{"compound": "the CsCl-type RuAl(110) / 7.9 Si atoms per nm² / CsCl-type RuAl(110) junction", "system": "listed from the bottom up, close-packed rows parallel", "method": "RPBE", "remark": "the same calculation in r2SCAN missed its lab check; an idealized interface; the parted faces rebuild", "minimum work of separation [J m-2]": 3.49}
{"compound": "polar orthorhombic (Pca21) HfO2", "system": "stress-free, uniform polarization reversal through the tetragonal structure", "method": "RPA@r2SCAN on r2SCAN+rVV10 geometries", "remark": "not checked against measurements", "ferroelectric switching barrier [meV per formula unit]": 83.9}
{"compound": "amorphous MoO3 with 4.1 OH per nm² (a model of molybdenum's native oxide)", "system": "reaction O-H* + Ru(tmm)(CO)3 → O-Ru(CO)3(tmm·H)* (Ru(tmm)(CO)3 = tricarbonyl(trimethylenemethane)ruthenium) at a full inhibitor layer of (dimethylamino)trimethylsilane (bound by SiMe3(NMe2) + H* → SiC3H9* + C2H7N; 2.7 per nm²), less one molecule per cell,, 1.46 nm² cell, gas at 10 Pa", "method": "transition-state theory on HSE06-D3(BJ)//r2SCAN+rVV10", "remark": "not checked against measurements; a structure isn't fully relaxed; from a constrained structure, not a true saddle; one patch of a glass that a learned potential made; with estimated vibrations", "Arrhenius E_a of the reaction from the adsorbed state at 250 °C [eV]": 0.74, "decadic logarithm of the rate coefficient in s⁻¹ for reaction out of the adsorbed state at 250 °C": 6.0, "log10(forward TOF / s⁻¹) at 250 °C, without the back reaction": -0.8}
{"compound": "bare Pt(111)", "system": "reaction SiMe3* → SiMe2* + Me* (further dissociation; following SiMe3(NMe2) → SiMe3* + NMe2*; the grafted Si is bonded to one Pt of the surface), 1.07 nm² cell", "method": "r2SCAN+rVV10", "remark": "not checked against measurements; its electronic state is in doubt", "E_act, measured from the start of the reaction coordinate [eV]": 0.53, "reverse barrier [eV]": 0.35}
{"compound": "α-AlF3(01-12) at its fivefold site", "system": "ligand transfer F* + SiCl4 → Cl* + SiFCl3, which hands Cl to a top Al atom (originally bonded to 5 F), 1.92 nm² cell", "method": "HSE06-D3(BJ)//r2SCAN+rVV10", "remark": "not checked against measurements; the ligand ends on another atom", "ΔE_r from isolated reactants to desorbed products [eV]": -0.18, "reaction energy of the product desorption step [eV]": 0.28}
{"compound": "amorphous In-Ga-Zn-O (In:Ga:Zn = 4:2:3)", "system": "O atom (bonded to 1 In, 1 Ga and 1 Zn at 1.81 to 2.05 Å), pristine structure from quench run 6", "method": "r2SCAN with semicore states", "remark": "such values missed their lab check; a learned potential made the glass", "C_Q(¹⁷O) [MHz]": 4.95}
{"compound": "CuAl(201) surface", "space_group": "C2/m", "system": "outer planes as cut: Al/Al/AlCu/Cu3 at depths of 0.0/0.7/0.8/1.5 Å, axes: 12.1 × 4.1 × 6.9 Å", "method": "r2SCAN+rVV10//rev-vdW-DF2", "remark": "not checked against measurements", "specific surface energy (at mid-range chemical potentials) [J m-2]": 1.78}
{"compound": "bare W(110) slab", "system": "reaction AlMe2(OiPr) → AlMe(OiPr)* + Me* (AlMe2(OiPr) = isopropoxodimethylaluminium) at a full inhibitor layer of bis(dimethylamino)dimethylsilane (bound by SiMe2(NMe2)2 → SiC4H12N* + C2H6N*; 1.3 per nm²), 10 Pa gas pressure, 1.48 nm² cell", "method": "transition-state theory on r2SCAN+rVV10", "remark": "not checked against measurements; from a constrained structure, not a true saddle; the inhibitors move aside, over an unknown barrier; the top may be a constrained point on the way into the layer; with estimated vibrations", "log10 of the first-order pre-exponential factor for reaction of the adsorbed species in s⁻¹ at 250 °C": 11.2, "decadic logarithm of the rate coefficient in s⁻¹ for reaction out of the adsorbed state at 250 °C": -2.2}
{"compound": "H_i point defect near the interface of a-HfO2 on a-InGa3Zn2O8", "system": "4.9 Å deep in the amorphous InGa3Zn2O8 measured from interface #1, number of bonds: 1 to O for charge +1 e, 1 to Ga and 1 to Zn for charge -1 e", "method": "HISS", "remark": "one site in one model; one charge is only metastable; the glass itself may hold the carrier; its depth differs with its charge; the same calculation in HSE06 missed its lab check", "(+1/-1) charge transition level above the a-InGa3Zn2O8 VBM [eV]": 4.34}
{"compound": "gas-phase electron-impact dissociative ionization FSO3H + e⁻ → F⁺ + SO2(OH) + 2e⁻", "system": "parent molecule: fluorosulfonic acid", "method": "CCSD(T)//ωB97X-D3(BJ)", "remark": "not checked against measurements", "0 K thermochemical threshold energy [eV]": 21.90}
{"compound": "gaseous GaMe(PH3)", "system": "name: methyl(phosphine)gallium", "method": "CCSD(T)//ωB97X-D3(BJ)", "remark": "not checked against measurements; a structure keeps a stray imaginary mode; more diffuse functions might bind the anion more; the ion is at best metastable", "EA (adiabatic) [eV]": -0.05, "E(neutral) − E(anion) at the anion's equilibrium geometry [eV]": 0.13}
{"compound": "clean Si(001)-2×1, with one P atom just under the site", "system": "reaction SiH2Cl2(g) → SiHCl2* + H* (dissociative adsorption) at the two atoms of one dimer (bare Si and bare Si), 2.36 nm² cell", "method": "r2SCAN+rVV10", "remark": "this method missed its lab check on barriers", "E_a from the adsorbed state [eV]": 0.22, "apparent activation energy (TS relative to the separated reactants) [eV]": -0.19, "reverse barrier [eV]": 2.24, "overall energy barrier (largest rise from any state to a later one) [eV]": 0.22}
{"compound": "gas-phase reaction SiH2(CH3)2 → C2H6 + SiH2", "method": "optB88-vdW//PBE0-D3(BJ)", "remark": "not checked against measurements", "molar reaction enthalpy at 298 K [kJ/mol]": 263.3}
{"compound": "zinc-blende AlP", "space_group": "F-43m", "system": "Ta on Al's site, neutral, 2 unpaired electrons, 1e20 defects/cm³", "method": "PBEsol (partly with r2SCAN force constants) + T-matrix and Boltzmann transport", "remark": "the same calculation in r2SCAN missed its lab check; leaves out scattering by the defect's spin or reorientation", "κ_L at 200 K [W m⁻¹ K⁻¹]": 42.9, "κ_L at 400 K [W m⁻¹ K⁻¹]": 25.8, "κ_L at 600 K [W m⁻¹ K⁻¹]": 18.5}
{"compound": "the reaction Ir(EtCp)(cod)* → Ir(cyclo[CH2CH2CHCHCH2CHCHCH])(EtCp)* + H* on Al/Ir-terminated IrAl(110)", "system": "cod: 1,5-cyclooctadiene", "method": "RPBE//rev-vdW-DF2", "E_TS − E(gas-phase reactant) [eV]": 1.08}
{"compound": "copper", "space_group": "Fm-3m", "system": "Ag impurity on the (111) surface, Ag adatom at an fcc hollow site on the terrace, unreconstructed vicinal (557) surface, A-type steps, terrace width 12.4 Å, one Ag per 7.6 Å of step length", "method": "GGA-PBEsol", "remark": "converged only to about 0.04 eV", "work-function shift Δφ with respect to the clean surface [eV]": -0.36}
{"compound": "aqueous cleavage of the Si-Si bond of SiF-Si across the dimer of a nine-atom cage cut from Si(100) and capped with H (a cluster model of silicon) by F⁻", "system": "3 extra explicit H2O, [etchant] = 1 M, associative pathway", "method": "PBE0-D3(BJ)/SMD//B3LYP-D4", "remark": "this method missed its lab check; in ωB97M-V/SMD it lies below a neighboring minimum, so is no barrier from that side", "ΔG of TS1 for Si-F bond formation at 25 °C with respect to the separate reactants [kJ/mol]": 34.2}
{"compound": "amorphous In-Ga-Zn-O (In:Ga:Zn = 1:4:1)", "system": "O vacancy (charge +1; the missing O was bonded to 3 Ga; nearest metals Ga at 1.8 Å, Ga at 2.4 Å, Ga at 2.8 Å, Ga at 2.9 Å and Ga at 3.1 Å)", "method": "LAK on r2SCAN geometries", "remark": "not checked against measurements; a learned potential made the glass; this form is never the stable one in HSE06", "RMS field spread σ_B of the whole In, Ga and H EPR hyperfine pattern about its center of gravity [mT]": 127.6, "standard deviation σ of the entire In, Ga and H hyperfine pattern in ESR after removing the nucleus with the largest contribution [mT]": 7.5, "spin PR (fraction of the ~170-atom supercell)": 0.024}
{"compound": "tetragonal (P42/nmc) Hf0.5Zr0.5O2 with Sr on 6.25% of the cation sites and compensating vacancies on 3.12% of the O sites", "system": "clamped to the polar phase's (111) plane at 0% biaxial strain, in its own lowest orientation, one quasi-random Hf15Zr15Sr2O62 cell", "method": "HSE06 on r2SCAN+rVV10 geometries", "remark": "not checked against measurements; the tetragonal cell is distorted, and is tetragonal only on average", "calculated energy gap (counting any defect levels) [eV]": 5.60}
{"compound": "single gas-phase pair of neutral Ne and Ir atoms", "system": "lowest electronic state found, relative to the separated-atom limit", "method": "scalar-relativistic ωB97M-V", "remark": "not checked against measurements", "potential energy of interaction with the atoms 0.6 Å apart [eV]": 619.2, "potential energy of interaction with the atoms 0.7 Å apart [eV]": 354.3, "potential energy of interaction with the atoms 0.8 Å apart [eV]": 213.8}
{"compound": "gas-phase abstraction Cu(acac)2 + OH → Cu(CH3C(O)CHC(CH2)O)(acac) + H2O", "system": "acac: acetylacetonate", "method": "PW6B95-D3(BJ)//ωB97X-D3(BJ)", "remark": "the same calculation in ωB97M-V missed its lab check on transition metals' reaction enthalpies", "ΔH of reaction at 298 K [kJ/mol]": -98.3}
{"compound": "α-cristobalite SiO2(101) with 4.9 single silanols per nm², then modified (added HCl: 3.7 per nm²)", "system": "recoil ejection of HCl from the surface, kick along the outward normal to the group HCl as a whole, which has no covalent bonds to the surface and whose Cl is outermost, 1.63 nm² cell at 0 K", "method": "PBEsol on r2SCAN geometries", "remark": "not checked against measurements", "neutral HCl removal energy at frozen geometry [eV]": 0.86}
{"compound": "monoclinic zirconium oxide", "space_group": "P21/c", "system": "O vacancy (V_O), charge +1, spin 1/2, on the O site with 3 Zr at a mean 2.09 Å, about C1 symmetry, nucleus: Zr with 6 O at 2.04 to 2.26 Å, 3.47 Å from the atom with the most spin", "method": "r2SCAN on HSE06 geometries", "remark": "hardly checked against measurements for such a metal; much of the isotropic part may be the PAW potential's error; the isotropic part is numerically unsure by about 3 MHz; the orbital term is left out, and may be large; the isotropic part lacks core polarization; in a test radical the isotropic part was over 25% off the all-electron value", "⁹¹Zr isotropic hyperfine coupling constant [MHz]": -27.2}
{"compound": "LuRuB4", "space_group": "Pbam", "system": "r2SCAN-optimized geometry with lattice parameters c < a < b", "method": "HSE06 + Boltzmann transport with a constant mean free path", "remark": "not checked against measurements", "three-axis average of the transverse orbital MR at a field-mean free path product of 100 T nm [%]": 1.1, "three-axis average of the transverse orbital MR at a field-mean free path product of 1000 T nm [%]": 39, "longitudinal Lorentz-force magnetoresistance Δρ/ρ_0 (three-axis mean, B × mean free path = 100 T nm) [%]": 0.29, "longitudinal Lorentz-force magnetoresistance Δρ/ρ_0 (three-axis mean, B × mean free path = 1000 T nm) [%]": 5.5}